## amorphous SiO2 with 4.1 OH per nm², reaction Mo(CO)6 → Mo(CO)5* + CO at a full inhibitor layer of octylphosphonic acid (bound by OctPO3H2 + OH* → PC8H18O3* + H2O; 4.1 per nm²), less one molecule per cell,, 1.45 nm² cell
ωB97M-V//r²SCAN+rVV10 results
remark: not checked against measurements; one patch of a glass that a learned potential made; the reference layer relaxed to a lower form; the slab has a lower form
reaction energy with the products still adsorbed, referenced to the separated reactants: 0.65 eV

## amorphous HfO$_{2}$ with 6.7×10¹⁴ OH/cm², reaction Hf(NMe2)4 → HfC8H24N4(H)* (in which the surface's O-H bond parts, with what it took from the surface in brackets; Hf(NMe2)4 = tetrakis(dimethylamido)hafnium) at a full inhibitor layer of butyltrihydroxysilane (bound by Si(nBu)(OH)3 + OH* → SiC4H11O3* + H2O; 4.2 per nm²), less one molecule per cell,, 1.19 nm² supercell
HSE06-D3(BJ)//r²SCAN+rVV10 results
remark: not checked against measurements; one patch of a glass that a learned potential made; the reference layer relaxed to a lower form
reaction energy with the products still adsorbed, referenced to the separated reactants: -1.53 eV

## TiN (100), bare, reaction Ru(chd)(CO)3 → Ru(chd)(CO)2* + CO* (Ru(chd)(CO)3 = tricarbonyl(1,3-cyclohexadiene)ruthenium) at a full inhibitor layer of 3-hexyne (bound by hexyne → C6H9* + ½ H2; 2.8 per nm²), 1.78 nm² supercell
r²SCAN+rVV10 results
remark: not checked against measurements
reaction energy with the products still adsorbed, referenced to the separated reactants: 0.56 eV

## Ru(0001) surface covered by a quarter monolayer of oxygen on hcp sites in a (2×2) pattern, reaction Hf(OtBu)4 → Hf(OtBu)3* + OtBu* (Hf(OtBu)4 = tetrakis(tert-butoxo)hafnium), 1.76 nm² supercell
r²SCAN+rVV10 results
remark: not checked against measurements
reaction energy from the separated reactants to the adsorbed products, with the surface annealed: -3.07 eV